Simulation summary

We ran r2SCAN on Ir on Al's site in GaAl7N8 (Cm) (an ordered alloy, on the 4b site with 4 N neighbours at a mean 1.89 Å) and found that its nearest-neighbour distance dNN of Ir (neighbour: N), charge +2 is 1.94 Å, its magnitude of the Ir displacement from its lattice site for defect charge +2 is 0.16 Å, its nearest-neighbour distance dNN of Ir (neighbour: N), charge +1 is 2.00 Å, its magnitude of the Ir displacement from its lattice site for defect charge +1 is 0.19 Å, its nearest-neighbour distance dNN of Ir (neighbour: N), charge 0 is 2.06 Å and its magnitude of the Ir displacement from its lattice site for defect charge 0 is 0.13 Å.